{"formula": "tetragonal C₄HfNb₂V", "sg": "I4/mmm, tetragonal", "xc": "r²SCAN", "E_f [eV atom⁻¹]": -0.71}
{"formula": "orthorhombic PtTa", "sg": "Cmcm, orthorhombic", "case": "(110) face, 5.4-Å-thick slab", "xc": "r²SCAN", "mean nearest-neighbor separation [Å]": 2.622, "distance between the top and bottom atomic planes of the slab [Å]": 4.174, "shortest interatomic distance d_min [Å]": 2.576}
{"formula": "trigonal Ni₂Si₆Ti", "sg": "P-3m1, trigonal", "case": "(10-10) face, 12.8-Å-thick slab", "xc": "r²SCAN", "calculated band gap [eV]": 0.00}
{"formula": "Chevrel-phase Mo₃Te₄", "xc": "LDA", "remark": "doubtful", "calculated HOMO-LUMO gap [eV]": 0.062}
{"formula": "orthorhombic ordered In₀.₅Ga₀.₅Sb", "sg": "Pmn2₁, orthorhombic", "case": "(010) face, 18.0-Å-thick slab", "xc": "PBEsol", "calculated minimum direct band gap [eV]": 0.239, "observed": "bulk In0.5Ga0.5Sb (alloy, F-43m): band gap = 0.43 eV"}
{"formula": "monoclinic Ge₃Hf₃N₈", "sg": "C2, monoclinic", "case": "Al-for-Ge substitution (site 1 of 2), 1-in-6 replacement", "xc": "PBEsol", "total spin moment per cell [μ_B]": 0.936, "maximum local spin moment [μ_B]": 0.117}
{"formula": "RbAuCdS2", "sg": "Pcca", "case": "(001) surface, 10.4 Å film", "xc": "vdW-DF3-opt1", "CBM depth below vacuum [eV]": 3.29}
{"formula": "rhombohedral Br₂IK", "sg": "R-3m, rhombohedral", "case": "Te-for-Br substitution, 1-in-14 replacement", "xc": "DD-r2SCANH", "remark": "doubtful", "calculated widest gap in the density of states around EF [eV]": 2.354}
{"formula": "monoclinic MnPd₆PtRh", "sg": "Cm, monoclinic", "xc": "MACE-MPA-0 (machine-learned potential)", "remark": "not the ground state", "VRH shear modulus G [GPa]": 61.91, "Hill Young's modulus EH [GPa]": 165.2, "highest zone-center phonon frequency of the computed cell [cm^-1]": 198.6, "ΔH_mix relative to MnRh₂Pd₆ (C2/m) and MnPt₂Pd₆ (C2/m) [meV atom⁻¹]": 0.554, "ν_VRH": 0.334, "polycrystalline longitudinal sound velocity [km/s]": 4.543}
{"formula": "monoclinic Pd₂Se₃SnTe₃", "sg": "Cm, monoclinic", "case": "neutral Te vacancy (5-fold site), 27 atoms/cell", "xc": "MS-B86bl", "DOS within ~0.4 eV of EF [states/eV per atom]": 0.461}
{"formula": "Pd7GaAs2", "sg": "I4/mmm", "case": "Pb substituting for Ga, 1 in 5", "xc": "r²SCAN", "a [Å]": 3.983, "lattice parameter c [Å]": 20.24, "average distance from the impurity site to the 12 nearest atoms [Å]": 2.865, "lattice volume change on a per-atom basis [%]": 1.191}
{"formula": "Pt2AgTe3", "sg": "P-3m1", "xc": "EV93", "remark": "doubtful: the average over energy may be far from the value at the Fermi level itself, and can even change the other way", "DOS within ~0.4 eV of EF [states/eV per atom]": 0.301}
{"formula": "monoclinic NO₃Sc₃", "sg": "P2₁/m, monoclinic", "case": "Si-for-N substitution, 1-in-4 replacement", "xc": "LDA", "remark": "doubtful: the moment doesn't fit the electron count, so bands are partly filled on this k-mesh", "calculated widest gap in the density of states around EF [eV]": 0.606, "calculated HOMO-LUMO gap [eV]": 0.000}
{"formula": "HfTiMoCo", "sg": "F-43m", "case": "(110) surface, 8.8 Å film", "xc": "PBEsol", "surface energy per unit area [J/m^2]": 2.44}
{"formula": "cubic MgNY₃", "sg": "Pm-3m, cubic", "case": "neutral Y vacancy, 40 atoms/cell", "xc": "r²SCAN", "DOS within ~0.4 eV of EF [states/eV per atom]": 0.774}
{"formula": "orthorhombic FeNi₅", "sg": "Cmmm, orthorhombic", "case": "(010) face, 15.6-Å-thick slab", "xc": "HSEsol", "calculated band gap [eV]": 0.00}